[PBEsol on r²SCAN+rVV10 geometries] freestanding (111)-oriented Hf0.5Zr0.5O2 thin film 6 cation layers thick, cut from the ferroelectric orthorhombic Pca2_1 phase, P ∥ c, alternating Hf/Zr planes, 1×2 cell, 2 OH⁻ (+ face) and 2 H⁺ (− face) adsorbed per 91 Å² (remark: not checked against measurements; sensitive to the arrangement of H): vacuum level of the positively polarized surface relative to the negatively polarized surface = 0.59 eV